DFT results

r²SCAN gives the (010) surface of Li3NbO4 in Pmn21 (11.2 Å film) a calculated smallest direct gap of 5.750 eV.
r²SCAN predicts that Cr incorporated on the Mo sublattice (Cr_Mo) (site 2 of 2) in TiMoC in R3m (sublattice concentration 1/8) has a lattice constant a of 5.927 Å, a lattice constant c of 14.77 Å, a mean distance from the doped site to its 3 nearest neighbours of 1.969 Å and a change in volume per atom of -1.257 %.
PBEsol predicts that Li5CuO4 in C2/m has a bulk modulus of 84 GPa.
HSE06 gives a neutral vacancy on the Nb sublattice (V_Nb) (site 2 of 3) in TaNb5C3 in R3 (36 atoms per supercell) a density of states within about 0.4 eV of the Fermi level of 0.368 states/eV per atom.
HSE06 predicts that the (100) facet of Ba2O in P4/nmm (film 7.6 angstroms in thickness) has a calculated band gap of 0.0 eV.
HSE06 gives the (11-20) surface of ilmenite NiTiO3 in R-3 (10.0 Å film) (remark: not the ground state) a calculated band gap of 3.6 eV.
r²SCAN gives the (10-10) facet of CaCuSn in P-62m (film 12.7 angstroms in thickness) a surface energy of 1.0 J/m².
r²SCAN predicts that Ti5VPd3 in Fmm2 has a mean distance from V to its 14 nearest neighbours of 2.903 Å.
r²SCAN gives a neutral Cu interstitial (Cu_i) in Ba2SrReO6 in C2/m (30 atoms per supercell) (remark: doubtful: two programs disagree under PBEsol) a density of states within about 0.4 eV of the Fermi level of 0.252 states/eV per atom, a net spin moment of the cell of 1.188 μB and a largest spin moment on one atom of 0.676 μB.
SOGGA gives Cd4STe3 in Pmn2_1 (remark: doubtful) a mean electronic relative permittivity of 9.164 and a long-wavelength refractive index (mean over directions) of 3.027.
TM gives a neutral Pt-on-Mg antisite (next to 8 Mg and 2 Pt) in SrMg11Pt in P-1 (26-atom cell) a density of states within about 0.4 eV of the Fermi level of 0.499 states/eV per atom.
r²SCAN gives the (110) surface of Sc5Bi4Te in I4/m (13.2 Å film) a mean distance to the nearest neighbour of 2.885 Å, a distance between the film's outermost nuclei of 12.41 Å and a shortest distance between two atoms of 2.785 Å.